Simulation summary

Compound, Space group, Functional, Result, measured
Sn2Pb4Sb2O13, Imm2, HSE06, calculated direct gap Eg^dir 2.90 eV; calculated Eg^SOC 2.22 eV; calculated direct band gap with SOC 2.78 eV, -
Ga2Mo3TaC2, P3m1, r2SCAN, bulk elastic modulus 202 GPa, -
RhF3, C2/c, r2SCAN, electron DOS effective mass 2.5 m0; effective density of states for electrons at T = 300 K 9.9e+19 cm^-3; energy of the next conduction band above the lowest one 0.48 eV; valence-band hole effective mass 3.0 m0; mdh* 3.6 m0; effective density of states at the valence band edge at 300 K 1.7e+20 cm^-3, -
Al2Cu5Mn, P4/mmm, r2SCAN, largest sphere-integrated spin magnetic moment 3.73 μB, -
YPd2Au4, I4/mmm, r2SCAN, distance between nearest palladium atoms 2.68 Å; distance between nearest gold atoms 2.77 Å; Y–Au nearest-neighbor distance 2.95 Å, -
ZrCsSe2F, P2_1/m, r2SCAN+rVV10 shifted to the HSE06 gap, "static index of refraction (electronic only) 2.34; ion-clamped dielectric constant 5.47; real part of the complex refractive index at 589 nm 2.74; long-wavelength refractive-index anisotropy 0.560; refractive-index anisotropy at 589 nm 1.162; E_onset (direct absorption, α = 1/μm) 2.26 eV", -
C12H19NO6, P2_1, r2SCAN+rVV10, ΔE_hull 230 meV atom⁻¹; atomisation energy per atom 4.53 eV per atom; volumetric mass density 1.46 g/cc, -
Y2PdAl, P4/mmm, r2SCAN, Im ε_inter at ħω = 3 eV 10; Im ε_inter at ħω = 5 eV 7.9, -
FeYSi2, P2_1/m, r2SCAN, formation energy from the elements -0.62 eV per atom, -
Ba2YC2O6F3, Pbcn, r2SCAN shifted to the HSE06 gap, refractive index at 589 nm for light polarized along a 1.67; index of refraction along b at a wavelength of 589 nm 1.63; index of refraction for c-polarized light (589 nm) 1.68, -
delta-LaB3O6, -, r2SCAN shifted to the HSE06 gap, index of refraction along b at a wavelength of 589 nm 1.79; refractive index at 589 nm for light polarized at 36° to a 1.81; n(589 nm) at 37° from c 1.82, "LaB3O6 (phase not stated): refractive index = 1.769 (at 589 nm, middle principal value)"
PtAl3, Cmcm, r2SCAN, bare intraband plasma frequency ħω_p 5.38 eV; minimum unscreened ħω_p over polarizations 4.54 eV; energy of the lowest plasmon mode 18.20 eV; −Re(ε)/Im(ε) at a wavelength of 633 nm 0.16; solar absorptance αs (opaque) 38 %; T_vis of a 10 nm film 19 %, -
Pd5B, Cm, r2SCAN, formation energy from the elements -0.15 eV per atom, -
MnZn2TeO6, C2/c, r2SCAN+U, electron effective mass 0.31 m0, -
Ti3SiC, Cmcm, r2SCAN, Im ε_inter at ħω = 0.5 eV 43; Im ε_inter at ħω = 0.75 eV 21; Im ε_inter at ħω = 1 eV 19; Im ε_inter at ħω = 1.25 eV 21; Im ε_inter at ħω = 1.5 eV 19; Im ε_inter at ħω = 2 eV 16, -
Fe3B, Cmcm, r2SCAN, net magnetic moment μ 1.81 μ_B/atom, -